{"formula": "D022 TaPd3", "sg": "I4/mmm", "case": "Ti substituting for Ta, 1 in 9", "xc": "r2SCAN", "lattice constant a [Å]": 3.895, "lattice constant c [Å]": 7.987, "mean distance from the doped site to its 12 nearest neighbours [Å]": 2.779, "change in volume per atom [%]": -0.245}
{"formula": "Ba2 Ga1 Pt1", "sg": "R3m, #160", "case": "neutral missing platinum atom (v(Pt)), supercell size: 28 atoms, reference: pure elements", "xc": "PBEsol", "formation energy [eV]": 2.25}
{"formula": "Ta2MoGa", "sg": "P4/mmm", "case": "Sn substituting for Ga, 1 in 8", "xc": "WC", "density of states within about 0.4 eV of the Fermi level [states/eV per atom]": 0.604}
{"formula": "CaSc2Cu9", "sg": "C2/m", "case": "neutral Sc vacancy, 36-atom cell", "xc": "HSE06", "remark": "doubtful: the k-mesh, or the interpolation on it, may be too coarse", "density of states within about 0.4 eV of the Fermi level [states/eV per atom]": 0.432}
{"formula": "Cu1 Nb1 Ru1 (1 1 0)", "sg": "I4mm, #107", "case": "4.6 Å thick film", "xc": "HISS", "calculated band gap [eV]": 0.00}
{"formula": "AlNbO4", "sg": "P21212", "case": "neutral O vacancy (next to 1 Al and 2 Nb), 24-atom cell", "xc": "HSE06", "mean outward shift of the defect site's first shell of neighbours [Å]": -0.015, "largest shift of a host atom [Å]": 0.183}
{"formula": "Ge1 Pd3 Ru1 Si3", "sg": "Pm, #6", "xc": "PET-MAD-S 1.6 (machine-learned potential)", "bulk modulus [GPa]": 147}
{"formula": "C2 Ta1 V2", "sg": "R-3m, #166", "case": "zirconium at the vanadium position (Zr(V)), substituted fraction x = 1/14", "xc": "r2SCAN", "substitution energy [eV]": -0.12}
{"formula": "Pd3 Se1 (1 0 0)", "sg": "Cmcm, #63", "case": "11.5 Å thick film", "xc": "r2SCAN", "work function [eV]": 4.20}
{"formula": "Cu1 Ga1 Ta4", "sg": "P4/mcc, #124", "case": "neutral copper on the gallium site (Cu(Ga)), supercell size: 24 atoms, reference: pure elements", "xc": "HSE06", "remark": "doubtful: it includes the strain energy of another functional's geometry", "formation energy [eV]": 1.18}
{"formula": "Ca1 I1 Mg1 Sb1", "sg": "R-3m, #166", "xc": "HSE06+D3", "electron effective mass [electron masses]": 0.35}
{"formula": "Nb1 Pt2 (1 0 0)", "sg": "Immm, #71", "case": "5.6 Å thick film", "xc": "r2SCAN", "mean distance to the nearest neighbour [Å]": 2.630, "distance between the film's outermost nuclei [Å]": 4.032, "shortest distance between two atoms [Å]": 2.617}
{"formula": "Fe1 Ti4 Zn1 (1 1 0)", "sg": "P4/mmm, #123", "case": "8.3 Å thick film", "xc": "PBEsol", "surface energy [J/m²]": 2.16}
{"formula": "Ba2Ir3O9", "sg": "I23", "case": "F substituting for O (site 1 of 2), 1 in 18", "xc": "optPBE-vdW", "density of states within about 0.4 eV of the Fermi level [states/eV per atom]": 0.548}
{"formula": "matlockite-type BaFI (1 0 0)", "sg": "P4/nmm, #129", "case": "9.2 Å thick film", "xc": "PBEsol", "surface energy [J/m²]": 0.36}
{"formula": "Au1 Pt6 Rh1", "sg": "P4/mmm, #123", "case": "neutral missing gold atom (v(Au)), supercell of 32 atoms", "xc": "r2SCAN", "density of states within about 0.4 eV of the Fermi level [states/eV per atom]": 1.419}